We ran LAK with a full core hole on r2SCAN geometries on an O atom (neighbours Zn at 1.93 Å (which has 4 O), Zn at 1.97 Å (4 O), In at 2.11 Å (6 O), Zn at 2.11 Å (4 O)) in amorphous In-Zn oxide (In:Zn = 1:1) (defect-free, quenched sample 5, 1 eV broadening, energy scale calibrated to ZnO's measured peak) (remark: not checked against measurements; a learned potential made the glass) and found that its O K-edge peak absorption cross section (single peak) is 1.01 Mb.

We ran LAK with a full core hole on r2SCAN geometries on an O atom (neighbours Ga at 1.86 Å (which has 4 O), Zn at 2.00 Å (4 O), In at 2.19 Å (5 O), In at 2.57 Å (4 O); 2.23 Å from the defect) at an O vacancy (charge 0; the missing O was bonded to 2 In and 1 Ga; nearest metals In at 1.5 Å, In at 2.0 Å, Ga at 2.1 Å, Ga at 3.2 Å and Zn at 3.4 Å) in amorphous 2:1:2 indium-gallium-zinc oxide (broadening = 1 eV, energy calibrated to expt. ZnO peak) (remark: not checked against measurements; a learned potential made the glass) and found that its X-ray absorption cross-section σ at O K-edge peak 1 of 4 is 1.18 Mb, its peak absorption cross section at the oxygen K edge (2nd peak out of 4) is 0.77 Mb, its photoabsorption cross-section σ at the 3rd of 4 O K-edge peaks is 0.61 Mb and its σ_abs at the 4th of 4 O K-edge maxima is 0.39 Mb.

We ran r2SCAN with half a core hole on an O atom (of a hydroxyl; neighbours Zn at 1.94 Å (which has 4 O), Zn at 2.08 Å (4 O), Zn at 2.20 Å (4 O); H at 0.968 Å; 0.97 Å from the defect) at interstitial H (charge +1; as a hydroxyl; nearest metals Zn at 2.3 Å, Zn at 2.4 Å, Zn at 2.4 Å, Zn at 2.6 Å and Ga at 3.6 Å) in non-crystalline Ga-Zn oxide of metal composition Ga:Zn = 1:1 (broadening = 1 eV, energy calibrated to expt. ZnO peak) (remark: not checked against measurements; a learned potential made the glass) and found that its X-ray absorption cross-section σ at O K-edge peak 1 of 2 is 1.75 Mb and its peak absorption cross section at the oxygen K edge (2nd peak out of 2) is 0.77 Mb.

When an O atom (neighbours Zn at 2.04 Å (which has 4 O), In at 2.17 Å (5 O), In at 2.18 Å (5 O), In at 2.50 Å (5 O); 2.21 Å from the defect) at an O vacancy (charge +2; the missing O was bonded to 3 In and 1 Zn; nearest metals Zn at 2.1 Å, In at 2.4 Å, In at 2.5 Å, In at 3.0 Å and Zn at 3.7 Å) in amorphous In-Zn oxide (In:Zn = 2:1) (1 eV broadening, energy scale calibrated to ZnO's measured peak) is calculated with r2SCAN with a full core hole (remark: not checked against measurements; a learned potential made the glass; includes a lasting rearrangement of the glass), the X-ray absorption cross-section σ at O K-edge peak 1 of 3 is 1.00 Mb, the peak absorption cross section at the oxygen K edge (2nd peak out of 3) is 0.81 Mb and the photoabsorption cross-section σ at the 3rd of 3 O K-edge peaks is 0.63 Mb.

When an O atom (neighbours Zn at 2.00 Å (which has 4 O), In at 2.12 Å (5 O), In at 2.17 Å (5 O), In at 2.42 Å (6 O); 2.68 Å from the defect) at an O vacancy (charge +2; the missing O was bonded to 2 In and 2 Zn; nearest metals Zn at 2.2 Å, Zn at 2.7 Å, In at 2.8 Å, In at 3.0 Å and Zn at 3.1 Å) in non-crystalline In-Zn oxide of metal composition In:Zn = 1:2 (broadening = 1 eV, energy calibrated to expt. ZnO peak) is calculated with r2SCAN with a full core hole (remark: not checked against measurements; a learned potential made the glass), the X-ray absorption cross-section σ at O K-edge peak 1 of 3 is 0.96 Mb, the peak absorption cross section at the oxygen K edge (2nd peak out of 3) is 0.66 Mb and the photoabsorption cross-section σ at the 3rd of 3 O K-edge peaks is 0.71 Mb.

When an O atom (neighbours Ga at 1.82 Å (which has 4 O), Zn at 1.95 Å (4 O), Ga at 1.98 Å (5 O)) in amorphous In-Ga-Zn oxide (In:Ga:Zn = 3:2:1) (defect-free, quenched sample 6, 1 eV broadening, energy scale calibrated to ZnO's measured peak) is calculated with r2SCAN with a full core hole (remark: not checked against measurements; a learned potential made the glass), the X-ray absorption cross-section σ at O K-edge peak 1 of 3 is 1.23 Mb, the peak absorption cross section at the oxygen K edge (2nd peak out of 3) is 0.70 Mb and the photoabsorption cross-section σ at the 3rd of 3 O K-edge peaks is 0.35 Mb.

When an O atom (neighbours Ga at 1.90 Å (which has 4 O), Ga at 1.95 Å (4 O), Zn at 2.11 Å (4 O), In at 2.27 Å (6 O)) in underdense amorphous InGaZnO4 of density 5.24 g/cm³ (quenched sample no. 6, free of defects, convolved with a 1 eV broadening function, energies calibrated on the observed peak of ZnO) is calculated with LAK with a full core hole on r2SCAN geometries (remark: not checked against measurements; a learned potential made the glass), the O K-edge peak absorption cross section (single peak) is 1.38 Mb.

When an O atom (neighbours Ga at 1.84 Å (which has 4 O), Zn at 1.98 Å (4 O), Ga at 2.01 Å (5 O), Zn at 2.16 Å (5 O)) in amorphous 1:3:2 indium-gallium-zinc oxide (quenched sample no. 6, free of defects, convolved with a 1 eV broadening function, energies calibrated on the observed peak of ZnO) is calculated with r2SCAN with a full core hole (remark: not checked against measurements; a learned potential made the glass), the X-ray absorption cross-section σ at O K-edge peak 1 of 3 is 1.44 Mb, the peak absorption cross section at the oxygen K edge (2nd peak out of 3) is 0.51 Mb and the photoabsorption cross-section σ at the 3rd of 3 O K-edge peaks is 0.45 Mb.